Calculated properties

We ran DFT (r2SCAN) on ScHf [P-6m2] and found that its magnetic moment is 0.11 μB per atom.

When Ca1 F8 Li1 W1 [I-4] is calculated with r²SCAN+U, the formation energy is -3.27 eV per atom.

We ran DFT (r2SCAN) on BaCu2Si2 [I4/mmm] and found that its formation energy is -0.26 eV per atom.

We ran DFT (r2SCAN) on Ga2 Sc3 Y1 [Immm] and found that its magnetisation is 0.11 T and its spin polarisation at Fermi level is -1 %.

When SrTeO4 [I41/a] is calculated with DFT (r2SCAN), the nearest neighbours (Te–O) is 1.83 Å and the nearest neighbours (Sr–O) is 2.58 Å.

We ran DFT (r2SCAN) on ThCr2Si2-type YIr2Si2 and found that its mean Bader basin volume (Y) is 14.3 Å³, its mean Bader basin volume (Ir) is 21.7 Å³ and its mean Bader basin volume (Si) is 12.1 Å³.

When Mg1 Se8 Ta4 [P63/mmc] is calculated with DFT (r2SCAN), the unscreened plasma energy of free electrons is 1.24 eV, the lowest plasmon is 0.56 eV, the width of clear window above plasmon is 0.59 eV, the sunlight absorbed by an opaque piece is 70 %, the daylight through a 10 nm film is 56 % and the width of hyperbolic range is 0.00 eV.

When SrNbO3 [Cmcm] is calculated with DFT (r2SCAN), the field gradient Vzz (Sr) is -6.81 ×10²¹ V/m², the field gradient's asymmetry (Sr) is 0.10, the quadrupole coupling size (Sr) is 50.2 MHz, the highest NQR line (Sr) is 8.36 MHz, the field gradient Vzz (Nb) is -5.32 ×10²¹ V/m² and the field gradient's asymmetry (Nb) is 0.83.